Computed values

2H-tungsten ditelluride [P63/mmc] by LDA → shear modulus (VRH average) 43.24 GPa, VRH Young's modulus 103.2 GPa, elastic stiffness c11 159.6 GPa, elastic stiffness c12 35.12 GPa, elastic stiffness c13 19.05 GPa; vs measured: WTe2 (Pmn21): Young's modulus = 149.1 GPa (monolayer)
Mo2TaTi [Imm2] by SevenNet-0 (machine-learned potential) → shear modulus (VRH average) 37.41 GPa, VRH Young's modulus 105.9 GPa, Poisson's ratio νH in the Hill approximation 0.415, longitudinal wave speed cL in a polycrystal 4.932 km/s, transverse acoustic velocity vT in polycrystalline form 1.881 km/s, θD from the mean sound velocity 249.4 K
MgSrO2 [R-3m] by LDA → shear modulus (VRH average) 65.23 GPa, VRH Young's modulus 166.7 GPa, elastic stiffness c11 192.1 GPa, elastic stiffness c12 93.89 GPa, elastic stiffness c13 74.28 GPa
La3SiI5 [P-1] by PET-OMAD-S (machine-learned potential) → shear modulus (VRH average) 5.19 GPa, VRH Young's modulus 13.55 GPa, Poisson's ratio νH in the Hill approximation 0.305, longitudinal wave speed cL in a polycrystal 1.905 km/s, transverse acoustic velocity vT in polycrystalline form 1.010 km/s, θD from the mean sound velocity 99.00 K